Computed values

| formula | symmetry | theory | remark | result |
|---|---|---|---|---|
| ZrCu3Ga | P21/m | DFT (r2SCAN) | - | resistivity times mean free path along worst axis 25.0 ×10⁻¹⁶ Ω m² |
| Zr<sub>5</sub>FeRu<sub>4</sub> | P4/mmm, No. 123 | DFT (r2SCAN) | - | net moment 0.00 μB/atom |
| CoNb2O6 | C2/m | hybrid DFT (HSE06) | - | computed band gap 4.16 eV |
| Y<sub>8</sub>Sn<sub>3</sub>GeTe<sub>4</sub> | R-3m, No. 166 | r2SCAN+rVV10 | - | absorption of a small sphere in water (400 to 700 nm) 15 μm²/μm³; absorption of a small sphere in water (700 to 1350 nm) 6.0 μm²/μm³ |
| C12H12N8NiO | P-1 | hybrid DFT (HSE06) | - | computed band gap 5.15 eV |
| PtCd<sub>4</sub> | Im-3m, No. 229 | DFT (r2SCAN) | - | energy of formation -0.26 eV/atom |
| (CH<sub>3</sub>NH<sub>3</sub>)<sub>2</sub>NaRuBr<sub>6</sub> | C2/m, No. 12 | r2SCAN+rVV10 | - | magnetisation 0.035 T |
| FrHBr<sub>2</sub> | C2/c, No. 15 | r2SCAN+rVV10 | - | field gradient Vzz (Fr) -6.70 ×10²¹ V/m²; field gradient's asymmetry (Fr) 0.63; field gradient Vzz (H) 0.43 ×10²¹ V/m²; field gradient's asymmetry (H) 0.23; quadrupole coupling size (H) 0.030 MHz; highest NQR line (H) 0.024 MHz |
| K<sub>2</sub>PtTe<sub>2</sub> | Immm, No. 71 | r2SCAN+rVV10 | - | energy above hull 24 meV/atom; cohesive energy 3.50 eV/atom; density 5.22 g/cm³; formation energy with spin-orbit coupling -0.884 eV/atom |
| KBa2ReO6 | P21/c | r2SCAN+SOC | - | valence spin splitting 0.00 meV; valence spin splitting coefficient α 0.00 eV Å; conduction spin splitting 0.00 meV; conduction spin splitting coefficient α 0.00 eV Å |
| Sc<sub>3</sub>In<sub>2</sub>Te<sub>6</sub> | C2/m, No. 12 | r2SCAN+rVV10 | - | absorption of a small sphere in water (400 to 700 nm) 10 μm²/μm³; absorption of a small sphere in water (700 to 1350 nm) 2.3 μm²/μm³ |
| Rh<sub>2</sub>CoGa | Fm-3m, No. 225 | hybrid DFT (HSE06) | - | computed band gap 0.00 eV |
| FePt<sub>12</sub>Cu<sub>3</sub> | P4/mmm, No. 123 | DFT (r2SCAN) | - | elastic constant (C11) 320 GPa; elastic constant (C12) 206 GPa; elastic constant (C13) 210 GPa; elastic constant (C33) 317 GPa; elastic constant (C44) 103 GPa; elastic constant (C66) 101 GPa |
| BaCu<sub>2</sub>SiSeS<sub>3</sub> | P1, No. 1 | DFT (r2SCAN) | - | mean Bader charge (Ba) 1.52 e; mean Bader charge (Cu) 0.45 e; mean Bader charge (Si) 2.55 e; mean Bader charge (Se) -1.14 e; mean Bader charge (S) -1.27 e |
| NbGaSi | Cmcm, No. 63 | DFT (r2SCAN) | - | electrons per atom (filled shells, Nb 4d) 4.6; band centre from the Fermi level (filled shells, Nb 4d) -2.89 eV; electrons per atom (filled shells, Ga 4s) 1.0; band centre from the Fermi level (filled shells, Ga 4s) -7.05 eV; electrons per atom (filled shells, Ga 4p) 2.1; band centre from the Fermi level (filled shells, Ga 4p) -4.02 eV |
| In<sub>2</sub>GeS<sub>4</sub> | Pnma, No. 62 | r2SCAN shifted to the HSE06 gap | - | refractive index at 589 nm (along a) 3.15; refractive index at 589 nm (along b) 3.20; refractive index at 589 nm (along c) 3.14 |
| KNaPdCl<sub>6</sub> | P312, No. 149 | r2SCAN+rVV10 shifted to the HSE06 gap | - | onset of direct absorption at 1 per μm 2.94 eV; computed onset above band gap 0.14 eV; onset of direct absorption at 10 per μm 3.13 eV; direct absorption at 589 nm 0.00 per μm; efficiency of an ideal solar cell 0.5 μm thick by direct absorption 5.3 % |
| Au<sub>2</sub>PdIn | P4/mmm, No. 123 | DFT (r2SCAN) | metallic, and in good metals electrons carry most of the heat | electronic thermal conductivity by Wiedemann Franz at 300 K 55 W/(m K); bulk over shear modulus 6.48; longitudinal sound speed 3.43 km/s; transverse sound speed 1.23 km/s; mean sound speed 1.39 km/s; Debye temperature 160 K; minimum lattice thermal conductivity 0.49 W/(m K) |
| La<sub>3</sub>Ir<sub>3</sub>Ga<sub>2</sub> | Cmcm, No. 63 | DFT (r2SCAN) | - | interband ε2 (3 eV) 15; interband ε2 (5 eV) 7.9 |
| CuCo2O4 | Imma | r2SCAN+U | - | nearest neighbours (Co–O) 1.91 Å; nearest neighbours (Cu–O) 1.97 Å |
| ZrTa<sub>3</sub> | Cmmm, No. 65 | DFT (r2SCAN) | - | mean Bader charge (Zr) 0.52 e; mean Bader charge (Ta) -0.17 e |
| Ba<sub>2</sub>PtCuZn<sub>6</sub> | R-3m, No. 166 | DFT (r2SCAN) | - | states at the Fermi level per eV per atom of its element (Ba 5d) 1.17; states at the Fermi level per eV per atom of its element (Pt 5d) 0.22; states at the Fermi level per eV per atom of its element (Cu 3d) 0.074; states at the Fermi level per eV per atom of its element (Zn 3d) 0.009 |
| ordered Ga<sub>1.75</sub>Al<sub>0.25</sub>O<sub>3</sub> | P-1, No. 2 | r2SCAN+SOC | - | valence spin splitting 0.00 meV; valence spin splitting coefficient α 0.00 eV Å; conduction spin splitting 0.00 meV; conduction spin splitting coefficient α 0.00 eV Å |
| YAu<sub>4</sub>Ga | P2/m, No. 10 | DFT (r2SCAN) | - | colour CIELAB (L*) 86; colour CIELAB (a*) -1; colour CIELAB (b*) 8; colour CIELAB (C*) 8 |